Q: What does DFT-LDA give for caesium silver bismuth chloride double perovskite in Fm-3m, cubic (biaxial ε∥ = -1.5%, (001) plane)?
A: The calculated minimum direct energy gap is 2.583 eV.

Task: estimate the DD-RSH-CAM result for hexagonal antimony(V) chloride (SbCl5) in P63/mmc, hexagonal (under 1.5 GPa).
Answer: calculated minimum direct energy gap 4.433 eV

Q: What does r²SCAN give for tetragonal Cs1 Na2 P1 Se4 in I-42m, tetragonal?
A: The calculated minimum direct energy gap is 2.147 eV.

Task: estimate the DFT-LDA result for trigonal Mg1 Pb1 Se3 Zn1 in P3m1, trigonal (remark: doubtful: the gap is so narrow that the bands may be crossed or inverted).
Answer: calculated minimum direct energy gap 0.761 eV